Simulation summary

1. fivefold-coordinated site on GaF3(01-12), ligand transfer F* + NbCl5 → Cl* + NbFCl4, which hands Cl to a top Ga atom (originally bonded to 5 F), surface area of 2.01 nm² per cell: RPBE//r²SCAN+rVV10 (remark: not checked against measurements; the ligand ends on another atom) ΔE (separated reactants → separated products) -0.38 eV
2. a bilayer of α-In2Se3-type Al2Se3 (fourfold side down) on α-In2Se3-type Al2Se3 (fourfold side up) with its upper layer shifted 5/12 of the cell's long diagonal from AcBbA AbBcA stacking, sites lettered from the bottom, anions in capitals, AcBbA BcCaB is at 1/3: r²SCAN+rVV10 (remark: not checked against measurements) relative energy (AcBbA BcCaB stacking taken as zero) 7.63 meV per unit cell, interlayer separation measured between the facing planes of atoms 3.396 Å, potential step ΔV (upper minus lower vacuum) 5.9 mV
3. lateral F diffusion within the coincidence-lattice interface of Ir(111) on Ti-terminated TiN(111), 16:13 lattice match, 13.9° rotation, strains of 0.8% and 0.8% in TiN: r2SCAN (remark: this method missed its lab check; an idealized interface) energy difference between substitutional F and the most stable state of F there 0.05 eV, relative energy of interstitial F, referenced to the most stable F state there 0.00 eV
4. perovskite CaTiO3 with 1 Ce for Ti in 8 formula units, stress-free, space group P1, pseudocubic axes a ≤ b ≤ c: PBEsol on r²SCAN+rVV10 geometries (remark: not checked against measurements) avg. Ca Born effective charge (BEC, aa component) 2.46 e, mean calcium dynamical effective charge along the b axis 2.43 e, mean Ca Born charge Z* parallel to the c axis 2.47 e, avg. Ti Born effective charge (BEC, aa component) 6.31 e, mean titanium dynamical effective charge along the b axis 6.27 e, mean Ti Born charge Z* parallel to the c axis 6.12 e
5. phosphorus substituting for silicon with added hydrogen close to the interface between Si2N2O and Si(001), depth in Si = 3.5 Å, relative to interface 1: HSE06 (remark: one site in one model; includes a wider rearrangement of the stack; not checked against measurements) energy gain on capture of a free H atom (positive if bound) without change of the charge state 0 3.34 eV
6. chlorinated rutile TiO2(110), with 2.6 terminal Cl and 2.6 bridging Cl per nm², C atom (bonded to 3 H and O) of intact adsorbed MeOH, adsorption density 0.87 nm⁻²: r²SCAN on r²SCAN+rVV10 geometries Bader atomic charge q(C) in the electronic ground state 0.45 e, q_Bader(C) with the core hole (hole charge included) -0.60 e, screening electrons gained by the adsorbate with the core hole (Bader count, which overstates charge transfer) 0.17
7. rhodium silicide (RhSi) [Pnma, #62], freestanding 0.93 nm (010) film, at 300 K, for charge transport in the [001] direction in a slab of 6 atomic planes: r2SCAN (remark: not checked against measurements) ballistic conductance per unit width for a Fermi level shift of -0.2 eV 2.58 G₀/nm, ballistic conductance per unit width for a Fermi level shift of -0.1 eV 2.24 G₀/nm, ballistic conductance per unit width for a Fermi level shift of +0.1 eV 2.29 G₀/nm, ballistic conductance per unit width for a Fermi level shift of +0.2 eV 2.61 G₀/nm
8. a 3-atom Sb cluster on Ir(111), lowest form found, unreacted with the surface: RPBE (remark: the same calculation in r2SCAN+rVV10 missed its lab check) island binding energy per atom with respect to well-separated adatoms (> 0 if bound) -0.09 eV, energy cost of splitting off one atom as an isolated adatom -0.19 eV, energy released per atom on forming the adsorbed cluster from free gas-phase atoms (positive if exothermic) 3.89 eV
9. aqueous-phase rupture of the Si–N linkage in Si(CH3)(NH2)2-NHSiH3, a cluster mimicking SiCN, by OH⁻ in the presence of N(CH3)4⁺, associative mechanism, 3 additional explicit waters, preformed etchant complex at 1 mol/L: LC-ωPBE-D3(BJ)/SMD//B3LYP-D4 (remark: this method missed its lab check; ωB97M-V's Si-N barriers are far below those from measured etch rates) Δ‡G at 25 °C (greatest increase from the reactants or any preceding local minimum) 74.1 kJ/mol, log10(k_Eyring/s⁻¹) per bond at 25 °C with 1 mol/L pre-associated etchant -0.2
10. H interstitial near the Ge(111) interface with GeO2, amorphous GeO2 layer, 5.8 Å away from interface 1, bonded to 1 oxygen atom(s) when the charge is +1 and 1 when it is -1: HSE06 (remark: one site in one model; a metastable level; includes a wider rearrangement of the stack; the H stays a proton, with its electrons on the stack's own atoms; this method missed its lab check; includes rebonding) mass-weighted distortion ΔQ (0/-1) 17.6 amu^½ Å
11. amorphous In-Zn oxide (In:Zn = 2:1), In atom (bonded to 6 O; 2.75 Å from the defect) at interstitial H (charge +1; as a hydroxyl; nearest metals Zn at 2.4 Å, Zn at 2.5 Å, Zn at 2.5 Å, In at 2.8 Å and Zn at 2.9 Å): HSE06 on r²SCAN geometries (remark: such values missed their lab check, which had only other elements; a learned potential made the glass; the sign means little, as η is near 1) ¹¹⁵In C_Q -285 MHz
12. zinc blende GaN with Cr on 8.33% of the cation sites, stress-free, one quasi-random Ga44Cr4N48 cell: r²SCAN+rVV10 (remark: the same calculation in HSE06 missed its lab check) calculated band-gap energy (counting any defect levels) 0.30 eV
13. clean Si(111)-(2×2) adatom reconstruction, reaction Si(SiH3)4(g) → Si(SiH3)3* + SiH3* (dissociative adsorption; Si(SiH3)3 goes to the Si adatom and SiH3 to the Si rest atom) at an adatom and the nearest rest atom (bare Si and bare Si), A = 1.54 nm² per surface cell: r²SCAN+rVV10 (remark: not checked against measurements) reactant adsorption energy (negative if bound) -0.58 eV, product energy referenced to the separated reactants -2.43 eV
14. metathesis reaction ZrCl4 + Ga(CH3)3 → Zr(CH3)Cl3 + Ga(CH3)2Cl in the gas phase: ωB97M-V//ωB97X-D3(BJ) (remark: not checked against measurements) reaction enthalpy ΔHr (298 K) 33.0 kJ/mol, Gibbs free energy of the products relative to the reactants at 100 °C and 1 bar 25.7 kJ/mol, Gibbs free energy of the products relative to the reactants at 200 °C and 1 bar 23.2 kJ/mol, Gibbs free energy of the products relative to the reactants at 300 °C and 1 bar 20.7 kJ/mol, Gibbs free energy of the products relative to the reactants at 400 °C and 1 bar 18.1 kJ/mol
15. a-Ga-Zn-O (cation ratio Ga:Zn = 2:1), O atom (bonded to 3 Ga; 3.97 Å from the defect) at an O vacancy (charge 0; the missing O was bonded to 2 Ga and 1 Zn; nearest metals Ga at 1.4 Å, Zn at 1.7 Å, Ga at 1.8 Å, Zn at 3.3 Å and Ga at 3.5 Å): HSE06 on r²SCAN geometries (remark: such values missed their lab check; a learned potential made the glass) ¹⁷O quadrupole coupling constant (C_Q) 5.31 MHz
16. α-alumina, Ge_Al–Zr_Al, lowest-energy configuration for each charge state: r2SCAN (remark: not checked against measurements) Ω_rel for q = -2 with EF at the valence-band maximum 28.9 Å³, charge-state -2 relaxation volume, Fermi level pinned to the conduction band edge 13.0 Å³, strain derivative of the defect formation energy, dE_f/dε, for biaxial tension in the (001) plane, q = -2, EF at the VBM -1169 meV/%, rate of change of formation energy with axial tensile strain, stress applied along [100] only, charge -2, electron chemical potential at the valence band maximum -412 meV/%
17. α-cristobalite SiO2(101) with a single-silanol density of 4.9 nm⁻², band of the Si-H stretch of SiH bonded to two N and O (one mode per cell) at the reacting site after the step Hf-O-H* + SiH(NMe2)3 → Hf-O-SiH(NMe2)2* + HNMe2 (earlier: HfCl4 binds at O-H and loses Cl as HCl, then H2O replaces the grafted group's Cl with OH, releasing HCl (three times)), in-plane cell area of 1.6 nm²: r²SCAN+rVV10 (remark: not checked against measurements; the product may have lower forms) IIR per cell (E ⊥ surface) 55 km/mol
18. HCHO(a) → CH2(a) + O(a) on Ru(0001) precovered with 1.3 2,4-dimethylpentadienyl/nm², 1.59 nm² cell, dmpd: 2,4-dimethylpentadienyl: optB88-vdW//rev-vdW-DF2 (remark: the same calculation in rev-vdW-DF2 missed its lab check on clean surfaces' barriers) forward activation barrier from the adsorbed reactant 1.09 eV, reverse reaction barrier with respect to separately adsorbed products 1.99 eV
19. zircon-type ZrSiO4, migration of the S_O–Vac_O pair, path: the lowest for long-range travel, charge +2: r2SCAN (remark: not checked against measurements) diffusion energy barrier 2.50 eV, migration volume ΔVm = ∂Em/∂P 4.6 Å³, biaxial strain sensitivity of the activation energy for migration, (001) plane, tension positive -11 meV/%, minimum strain derivative of the migration barrier over orientations, uniaxial stress along [100] (tensile strain positive) -146 meV/%, largest (most positive) strain coefficient of the migration energy among orientations, under uniaxial tension along [100] 135 meV/%
20. zincite (zinc oxide), Ag_Zn–S_O, charge 0, nearly C3v symmetry, local vibrational mode: the 3rd highest of 3, in a phonon gap: HSE06 at r²SCAN's lattice (remark: its lab check passed, but had no case like this) harmonic wavenumber 344 cm-1
21. tetragonal strontium titanate [I4/mcm, #140], Ag_Ti, charge 0, spin 1/2, about C1 symmetry, nucleus: O with 1 Ag at 1.97 Å, 1 Ti at 2.02 Å and 3 Sr at 2.59 to 2.83 Å, 1.97 Å from the atom with the most spin: PBEsol on HSE06 geometries (remark: this charge is never the stable one; some of the distortion may be the host's own) a_iso(¹⁷O) -11.6 MHz, ¹⁷O anisotropic hfi parameter (A∥ − a)/2 -6.32 MHz, oxygen-17 quadrupole coupling constant (QCC) -8.68 MHz, Voronoi spin population of the atom 0.036 electrons
22. CH3CH2I(ads) → CH3CHI(ads) + H(ads) on Rh(111) at an I precoverage of 5.0 nm⁻², in-plane cell area 1.01 nm²: rev-vdW-DF2 (remark: this method missed its lab check on clean surfaces' barriers; the clean surface's value is doubtful) transition-state destabilisation relative to the clean surface, both energies referenced to the gas (positive = less stable) 1.44 eV
23. V_O near the a-Al2O3/bixbyite-In2O3(001) interface, 4.1 Å from interface 2 in a-Al2O3, coordinated by 3 Al: HSE06 (remark: one site in one model; one charge is only metastable; a nearby site is lower; a lower state of another sort isn't counted; not converged with the cell's size; a lower structure may be missing; this method missed its lab check) ε(+2/+1) − E_VBM of bixbyite In2O3 4.77 eV, transition level below conduction band of bixbyite In2O3 (+2/+1) -2.17 eV, (+2/+1) charge transition level above the a-Al2O3 VBM 4.47 eV, CTL (+2/+1) depth below the a-Al2O3 CBM 0.96 eV, ε(+2/0) − E_VBM of bixbyite In2O3 4.31 eV, transition level below conduction band of bixbyite In2O3 (+2/0) -1.70 eV
24. bixbyite yttrium oxide, N_O–H_i, charge 0, C1 symmetry, atom: the defect's N, with 1 H and 4 Y as neighbours: r2SCAN largest eigenvalue of the on-site force-constant matrix (all other atoms held fixed) 43.8 eV/Å², self-force constant along the middle principal axis with the rest of the lattice frozen 14.6 eV/Å², on-site force constant along the softest direction (all other atoms fixed) 8.77 eV/Å²
25. baddeleyite-type hafnium oxide, F_O–Nb_Hf, q = -1, S = 1/2, 3-fold coordinated O site with a mean Hf–O distance of 2.08 Å, approximate C1 symmetry: PBEsol on HSE06 geometries (remark: this charge is never the stable one) total spin population on the F atoms 0.02 electrons, total spin population on the Hf atoms 0.00 electrons, total spin population on the Nb atoms 0.79 electrons, total spin population on the O atoms 0.19 electrons
26. NiSi [Pnma], C-C pair (C off-centre on a vacant Ni site), MnP type structure, 96-site supercell, 3.61 Å apart, on lattice sites 2.69 Å apart, sharing no host neighbours, each C beside 4 Si and 1 Ni: RPBE on rescaled r²SCAN geometries (remark: not checked against measurements; may include binding to the vacancy beside C; the interaction reaches far, so further shells and periodic images may matter) binding energy (positive for attraction) -0.022 eV
27. 5-fold site of α-AlF3(01-12), ligand transfer F* + NbCl5 → Cl* + NbFCl4, which hands Cl to a top Al atom (originally bonded to 5 F), surface area of 1.92 nm² per cell: r²SCAN+rVV10 (remark: not checked against measurements) reactant adsorption energy before reaction (negative means binding) -1.75 eV
28. TiSi2 [Cmcm], S migration by the interstitial mechanism, on the way S takes a site of Si and pushes that atom out, in the fastest direction, along [001], under 1 bar each of H2S and H2, as if the solution stayed dilute and no compound formed: RPBE + harmonic transition-state theory on rescaled r²SCAN geometries and vibrations (remark: not checked against measurements; an unconverged hop may be higher) log₁₀ of the permeability Φ (atoms m⁻¹ s⁻¹) at 100 °C -57.2, log₁₀ of the permeability Φ (atoms m⁻¹ s⁻¹) at 400 °C -22.9, log₁₀ of the permeability Φ (atoms m⁻¹ s⁻¹) at 800 °C -6.9
29. monoclinic ZrO2 [P21/c], Os on Zr's site, charge +3, spin 1/2, about C1 symmetry, nucleus: O with 1 Os at 1.82 Å and 2 Zr at 2.30 to 2.32 Å, 1.82 Å from the atom with the most spin: r²SCAN on HSE06 geometries oxygen-17 quadrupole coupling constant (QCC) 6.05 MHz, Voronoi spin population of the atom 0.053 electrons
30. hexagonal lanthanum oxide, O_i, M_tot = 1 μ_B at q = +1, M_tot = 0 μ_B at q = 0: DD-r²SCAN + one-dimensional multiphonon theory with HSE06 coupling (remark: one charge is never the lowest (negative U); the host also self-traps holes; from an extrapolated curve; other routes probably dominate; such values missed their lab check badly, and real capture can be far faster) direct NMP hole capture cross section, 300 K, charge state 0 7e-18 cm²
31. amorphous In-Ga-Zn oxide (In:Ga:Zn = 2:1:1), Ga atom (with a share of the trapped electrons; neighbours O at 1.84, 1.87 and 1.90 Å; nearest metal In at 2.65 Å; 1.56 Å from the defect) at an O vacancy with one H 2.6 Å away (charge -1; as H on metal; the missing O was bonded to 1 In, 1 Ga and 2 Zn; the metals nearest to the vacant site are Ga at 1.6 Å, In at 1.7 Å, Zn at 2.2 Å, Zn at 2.3 Å and Zn at 3.6 Å): HSE06 on r²SCAN geometries (remark: such values missed their lab check; a learned potential made the glass; metals trap two of the electrons, and in HSE06 such forms are almost never as stable as charge +1) nuclear quadrupole coupling constant C_Q of ⁷¹Ga 15.6 MHz, quadrupolar asymmetry 0.70
32. 3C-silicon carbide, Ag_Si, 3C polytype, charge -1, spin 1, about C3v symmetry, nucleus: Si with 4 C at 1.84 to 1.90 Å, 1.84 Å from the atom with the most spin, mean of 6 alike: DD-PBE0 on HSE06 geometries (remark: the isotropic part lacks core polarization) A_iso(²⁹Si) 6.94 MHz, axial component b of the ²⁹Si hyperfine tensor (A∥ = a + 2b) -0.32 MHz